Simulation summary

r2SCAN+U shifted to the HSE06 gap run on Ca2NbWO6 [P21/c] finished: theoretical onset–gap separation (E_onset − E_gap) = 0.47 eV, photon energy hν at the 10 per micron onset of direct absorption = 1.77 eV, optical absorption coefficient for vertical transitions at a wavelength of 589 nm = 55 per μm, ideal solar conversion efficiency of a 0.5 micron thick PV cell without phonon-assisted absorption = 18.5 %
r2SCAN run on strontium hexahydroxozincate [P21/c] finished: mean atomic volume = 9.5 Å³/atom
r2SCAN run on Li3ErSb2 [P-3m1] finished: mean net atomic charge of Li from Bader analysis = 0.86 e, mean net atomic charge of Er from Bader analysis = 1.68 e, mean net atomic charge of Sb from Bader analysis = -2.13 e
r2SCAN run on CaPd3Bi [Imma] finished: theoretical band gap including spin-orbit coupling = 0.00 eV
r2SCAN run on LaNi2RuB [P4/mmm] finished: mean net atomic charge of La from Bader analysis = 1.33 e, mean net atomic charge of Ni from Bader analysis = -0.18 e, mean net atomic charge of Ru from Bader analysis = -0.49 e, mean net atomic charge of B from Bader analysis = -0.49 e
r2SCAN+rVV10 run on C16H48Si8 [P-1] finished: single-crystal elastic constant C44 = 3.2 GPa, single-crystal elastic constant C55 = 3.2 GPa, single-crystal elastic constant C66 = 4.8 GPa, single-crystal elastic constant C14 = 0.3 GPa, single-crystal elastic constant C15 = 0.1 GPa, single-crystal elastic constant C16 = 0.5 GPa
r2SCAN+rVV10 run on Nb2PS10 [P21212] finished: shear modulus G = 11.8 GPa, E-modulus = 28.6 GPa, transverse contraction ratio = 0.21, calculated density = 2.76 g/cm³, bulk modulus (K) = 12.5 GPa, universal anisotropic index = 2.5
r2SCAN+rVV10 run on Sr2Pt2Sb [C2/c] finished: shear modulus G = 33.8 GPa, E-modulus = 88.4 GPa, transverse contraction ratio = 0.31, calculated density = 9.36 g/cm³, bulk modulus (K) = 76.3 GPa, universal anisotropic index = 0.13
r2SCAN run on VAgAu6 [P4/mmm] finished: mean atomic volume = 17.3 Å³/atom
r2SCAN+rVV10 run on CsHgScI6 [C2] finished: EFG tensor eigenvalue Vzz for Cs = 2.50 ×10²¹ V/m², electric field gradient asymmetry η at the cesium nucleus = 0.35, absolute value of eQV_zz/h at the cesium nucleus = 0.207 MHz, frequency of the uppermost Cs NQR line = 0.044 MHz, EFG tensor eigenvalue Vzz for Sc = -2.94 ×10²¹ V/m², electric field gradient asymmetry η at the scandium nucleus = 0.02
r2SCAN run on YAu4In3 [R-3m] finished: dNN(Au–In) = 2.80 angstrom, dNN(Y–Au) = 3.04 angstrom
r2SCAN run on ScZrAg6 [Pmm2] finished: single-crystal elastic constant C11 = 193 GPa, single-crystal elastic constant C12 = 69.8 GPa, single-crystal elastic constant C13 = 63.1 GPa, single-crystal elastic constant C22 = 154 GPa, single-crystal elastic constant C23 = 94.1 GPa, single-crystal elastic constant C33 = 179 GPa
r2SCAN+U+rVV10 shifted to the HSE06 gap run on Fe2SnBr8 [C2/m] finished: refractive index nb at 589 nm = 2.13, RI at 589 nm (6° from the c axis) = 3.00, n(589 nm) nearly ⊥ bc = 2.79
r2SCAN+U+rVV10 run on RbSrMnI5 [C2/c] finished: average atomic basin volume of rubidium from Bader analysis = 31.9 Å3, average atomic basin volume of strontium from Bader analysis = 20.6 Å3, average atomic basin volume of manganese from Bader analysis = 16.6 Å3, average atomic basin volume of iodine from Bader analysis = 58.0 Å3
r2SCAN run on SrGeV2O8 [C2/c] finished: compression modulus = 72 GPa
r2SCAN+U run on mottramite (lead copper vanadate hydroxide) finished: EFG tensor eigenvalue Vzz for V = 0.59 ×10²¹ V/m², electric field gradient asymmetry η at the vanadium nucleus = 0.38, absolute value of eQV_zz/h at the vanadium nucleus = 0.739 MHz, frequency of the uppermost V NQR line = 0.156 MHz, EFG tensor eigenvalue Vzz for H = 3.29 ×10²¹ V/m², electric field gradient asymmetry η at the hydrogen nucleus = 0.01